Ba6AsTe2Cl3 in C2/m
functional: r²SCAN+rVV10
electrons per atom (filled shells, Ba 5p): 5.9
band centre from the Fermi level (filled shells, Ba 5p): -14.88 eV
electrons per atom (filled shells, As 4s): 1.8
band centre from the Fermi level (filled shells, As 4s): -10.16 eV
electrons per atom (filled shells, As 4p): 5.0
band centre from the Fermi level (filled shells, As 4p): -2.23 eV

K3YAs2S8 in C2/c
functional: r²SCAN+rVV10
electrons per atom (filled shells, S 3p): 4.7
band centre from the valence band top (filled shells, S 3p): -1.94 eV

TiMoZn2 in P4/mmm
functional: r2SCAN meta-GGA
electrons per atom (filled shells, Ti 3d): 3.0
band centre from the Fermi level (filled shells, Ti 3d): -1.66 eV
electrons per atom (filled shells, Mo 4d): 5.9
band centre from the Fermi level (filled shells, Mo 4d): -1.84 eV
electrons per atom (filled shells, Zn 3d): 9.9
band centre from the Fermi level (filled shells, Zn 3d): -7.25 eV

ZnIn6Sn2 in C2/m
functional: r2SCAN meta-GGA
electrons per atom (filled shells, Zn 3d): 10
band centre from the Fermi level (filled shells, Zn 3d): -7.61 eV
electrons per atom (filled shells, In 5s): 1.4
band centre from the Fermi level (filled shells, In 5s): -4.45 eV
electrons per atom (filled shells, In 5p): 1.7
band centre from the Fermi level (filled shells, In 5p): -3.69 eV

K3Pu2O5F2 in P-1
functional: r²SCAN+U
electrons per atom (filled shells, O 2p): 4.7
band centre from the valence band top (filled shells, O 2p): -2.46 eV
electrons per atom (filled shells, F 2p): 5.6
band centre from the valence band top (filled shells, F 2p): -4.26 eV

Tl2HgF4 in Cmmm
functional: r2SCAN meta-GGA
electrons per atom (filled shells, F 2p): 5.6
band centre from the valence band top (filled shells, F 2p): -3.07 eV

Li2CuP2O7 in C2/c
functional: r²SCAN+U
electrons per atom (filled shells, Cu 3d): 9.2
band centre from the valence band top (filled shells, Cu 3d): -3.15 eV
electrons per atom (filled shells, P 3p): 1.1
band centre from the valence band top (filled shells, P 3p): -5.27 eV
electrons per atom (filled shells, O 2p): 5.1
band centre from the valence band top (filled shells, O 2p): -2.96 eV

Ti2TeS6 in C2/m
functional: r²SCAN+rVV10
electrons per atom (filled shells, Ti 3d): 2.6
band centre from the valence band top (filled shells, Ti 3d): -3.26 eV
electrons per atom (filled shells, Te 5s): 1.9
band centre from the valence band top (filled shells, Te 5s): -11.79 eV
electrons per atom (filled shells, Te 5p): 3.0
electrons per atom (filled shells, S 3p): 4.5

Ba4Pd3NbO12 in R-3m
functional: r2SCAN meta-GGA
electrons per atom (filled shells, Ba 5p): 5.9
band centre from the Fermi level (filled shells, Ba 5p): -12.54 eV
electrons per atom (filled shells, Pd 4d): 7.9
band centre from the Fermi level (filled shells, Pd 4d): -4.93 eV
electrons per atom (filled shells, Nb 4d): 2.6
band centre from the Fermi level (filled shells, Nb 4d): -5.40 eV

CsAu3S2 in P-3m1
functional: r²SCAN+rVV10
electrons per atom (filled shells, Cs 5p): 6.0
band centre from the valence band top (filled shells, Cs 5p): -8.45 eV
electrons per atom (filled shells, Au 5d): 9.6
band centre from the valence band top (filled shells, Au 5d): -3.36 eV
electrons per atom (filled shells, S 3p): 4.7
band centre from the valence band top (filled shells, S 3p): -3.47 eV

BaFeAgP in P4/nmm
functional: r2SCAN meta-GGA
electrons per atom (filled shells, Ba 5p): 6.0
band centre from the Fermi level (filled shells, Ba 5p): -14.24 eV
electrons per atom (filled shells, Fe 3d): 6.8
band centre from the Fermi level (filled shells, Fe 3d): -2.90 eV
electrons per atom (filled shells, Ag 4d): 9.9
band centre from the Fermi level (filled shells, Ag 4d): -4.86 eV

Ni8Pt6Zn in P-1
functional: r2SCAN meta-GGA
electrons per atom (filled shells, Ni 3d): 8.8
band centre from the Fermi level (filled shells, Ni 3d): -2.09 eV
electrons per atom (filled shells, Pt 5d): 9.1
band centre from the Fermi level (filled shells, Pt 5d): -3.81 eV
electrons per atom (filled shells, Zn 3d): 10
band centre from the Fermi level (filled shells, Zn 3d): -7.43 eV

SrAg5Zn7 in Imm2
functional: r2SCAN meta-GGA
electrons per atom (filled shells, Ag 4d): 9.9
band centre from the Fermi level (filled shells, Ag 4d): -5.28 eV
electrons per atom (filled shells, Zn 3d): 10
band centre from the Fermi level (filled shells, Zn 3d): -7.55 eV

LaPd6In in P4/mmm
functional: r2SCAN meta-GGA
electrons per atom (filled shells, La 5d): 2.2
band centre from the Fermi level (filled shells, La 5d): -2.69 eV
electrons per atom (filled shells, La 4f): 0.3
band centre from the Fermi level (filled shells, La 4f): -2.19 eV
electrons per atom (filled shells, Pd 4d): 9.3
band centre from the Fermi level (filled shells, Pd 4d): -2.41 eV

BaPt4B in P6/mmm
functional: r2SCAN meta-GGA
electrons per atom (filled shells, Ba 5p): 6.0
band centre from the Fermi level (filled shells, Ba 5p): -12.87 eV
electrons per atom (filled shells, Pt 5d): 9.0
band centre from the Fermi level (filled shells, Pt 5d): -3.08 eV
electrons per atom (filled shells, B 2p): 2.6
band centre from the Fermi level (filled shells, B 2p): -5.01 eV

Ga2AlTe3 in C2/m
functional: r²SCAN+rVV10
electrons per atom (filled shells, Ga 4s): 1.2
band centre from the valence band top (filled shells, Ga 4s): -6.35 eV
electrons per atom (filled shells, Ga 4p): 1.9
electrons per atom (filled shells, Al 3p): 1.9
electrons per atom (filled shells, Te 5s): 1.7
band centre from the valence band top (filled shells, Te 5s): -11.10 eV